Computed values

Calculations on an O atom (bonded to 2 Ga and 1 Zn; 3.13 Å from the defect) at an O vacancy (charge 0; the missing O was bonded to 2 Ga and 1 Zn; nearest metals Ga at 1.6 Å, Ga at 1.7 Å, Zn at 2.6 Å, Ga at 3.3 Å and Zn at 3.5 Å) in amorphous InGaZnO4 of low density (5.24 g/cm³) with LAK on r2SCAN geometries (remark: such values missed their lab check; a learned potential made the glass) yield a quadrupole coupling C_Q of ¹⁷O of 5.10 MHz.